compound & space group & theory & result \\
\hline
Ga$_{4}$InIr$_{3}$Sr$_{2}$ & No. 115 & r2SCAN & N_4d(E$_{F}$) of Sr in states/(eV·Sr atom) 0.33; N_5d(E$_{F}$) of Ir in states/(eV·Ir atom) 0.58; N_5s(E$_{F}$) of In in states/(eV·In atom) 0.051; N_5p(E$_{F}$) of In in states/(eV·In atom) 0.26; N_4s(E$_{F}$) of Ga in states/(eV·Ga atom) 0.053; N_4p(E$_{F}$) of Ga in states/(eV·Ga atom) 0.33 \\
Sr2AuZn4Ge3 & P-4m2 & r2SCAN & N_4d(E$_{F}$) of Sr in states/(eV·Sr atom) 0.33; N_5d(E$_{F}$) of Au in states/(eV·Au atom) 0.067; N_3d(E$_{F}$) of Zn in states/(eV·Zn atom) 0.012; N_4s(E$_{F}$) of Ge in states/(eV·Ge atom) 0.019; N_4p(E$_{F}$) of Ge in states/(eV·Ge atom) 0.38 \\
PtTi$_{4}$Zn$_{3}$ & No. 51 & r2SCAN & N_3d(E$_{F}$) of Ti in states/(eV·Ti atom) 0.91; N_5d(E$_{F}$) of Pt in states/(eV·Pt atom) 0.31; N_3d(E$_{F}$) of Zn in states/(eV·Zn atom) 0.017 \\
Mg3Au4Zn & P4/mmm & r2SCAN & N_5d(E$_{F}$) of Au in states/(eV·Au atom) 0.047; N_3d(E$_{F}$) of Zn in states/(eV·Zn atom) 0.004 \\